mBEEF gives SrCaPtAl (#160) a mean density of states in a window of roughly ±0.2 eV centred on E$_F$ of 0.707 states/eV per atom and an average Fermi velocity of 4.643 10⁵ m/s.
SOGGA gives TaNbIn (#107) a mean density of states in a window of roughly ±0.2 eV centred on E$_F$ of 0.748 states/eV per atom and an average Fermi velocity of 3.644 10⁵ m/s.